Computed values

We ran r²SCAN-L on Au₅Si [P6̄2m, No. 189] and found that its heat of formation is 0.16 eV/atom.

We ran PET-MAD-S 1.6 (machine-learned potential) on Br₂CsK [R3̄m, No. 166] (at 2 GPa) (remark: without LO-TO splitting) and found that its top zone-centre optical mode is 145 cm^-1.

We ran r²SCAN on LuO₆SbSn [P312, No. 149] and found that its calculated min. direct gap is 3.672 eV.

When GeSi [Pnnm, No. 58] is calculated with r²SCAN, the bulk modulus B is 85 GPa.